First-principles data

At the DFT-LDA level, orthorhombic MgCdS₂ [Pna2₁] shows a calculated Eg^dir of 2.021 eV.

At the HSE03 level, the neutral Ge vacancy in orthorhombic Cu₂GeTe₃ [Fdd2] (24 atoms per supercell) shows a mean density of states in a window of roughly ±0.4 eV centred on EF of 0.395 states/eV per atom.

According to N12, orthorhombic Sr₂Ag₃ZnAl₄ [C222] has a mean density of states in a window of roughly ±0.4 eV centred on EF of 0.469 states/eV per atom.

At the GGA-PBEsol level, the (100) surface of tetragonal Fe₇Si [I4/mmm] (d_slab = 7.9 Å) shows a surface energy γ of 2.74 J m⁻².

According to HISS, the (11-20) surface of Ru2Ni2Cu3 [R3m] (3.9 Å film) has a mean density of states in a window of roughly ±0.2 eV centred on EF of 0.264 states/eV per atom and a near-EF spin polarization of -11.19 %.

According to HSE, hexagonal Ba₂Al [P6̄2m] has a calculated bandgap of 0.00 eV.

According to GGA-PBEsol, orthorhombic NbPt [Pmma] has an average volume per atom of 15.9 A^3/atom.

At the TM level, monoclinic SrBiO₂Cl [P2₁/m] (remark: doubtful: it includes the strain energy of another functional's geometry) shows a formation energy from the elements of -2.14 eV atom⁻¹.

According to G0W0+BSE, cubic Cs₆TeSO₈F₂ [F4̄3m] has an Eb (lowest direct exciton) of 1.828 eV and a RI at 589 nm (incl. excitons) of 1.534.

According to v2-sregTM, the (112̄0) surface of hexagonal V₂IrC [P6₃/mmc] (d_slab = 7.1 Å) has an electron work function of 4.31 eV.

At the GGA-PBEsol level, the (110) surface of Nb5Mo [P4/mmm] (4.6 Å film) shows an electron work function of 4.48 eV.

According to DFT-LDA, Si incorporated on the S sublattice in tungstenite (WS₂) [P6₃/mmc] (on 1 of 16 sublattice sites) (remark: doubtful: it includes the strain energy of another functional's geometry) has a substitution energy of 3.97 eV.

According to HSE, a neutral Ag vacancy in PtAu4Ag [Cmmm] (36-atom cell, from the pure elements) (remark: doubtful: it includes the strain energy of another functional's geometry) has a ΔEf of 1.06 eV.

According to r²SCAN, tetragonal Y₂IrPt₃Al₄ [P4̄m2] has a mean density of states in a window of roughly ±0.4 eV centred on EF of 0.509 states/eV per atom.

According to r2SCAN+D3(BJ), the neutral S vacancy (site 7 of 7) in trigonal Ta₂Mo₂S₇Te [P3m1] (36 atoms per supercell) has a mean density of states in a window of roughly ±0.4 eV centred on EF of 0.328 states/eV per atom.

According to GGA-PBEsol, the (101̄0) surface of rhombohedral W₂Co₃Ni₃ [R32] (d_slab = 3.9 Å) has an electron work function of 4.84 eV.